First-principles data

O-vacancy defect near the Hf₀.₅Zr₀.₅O₂(100) (orthorhombic)/SiO₂ (amorphous) interface, 1.8 Å into the orthorhombic Hf0.5Zr0.5O2 from interface 2, at a site bonded to 1 Hf + 2 Zr
functional: HISS
remark: one site in one model; not converged with the cell's size; the same calculation in HSE06 missed its lab check
ε(+2/+1) above the valence band of orthorhombic-phase Hf₀.₅Zr₀.₅O₂: 4.42 eV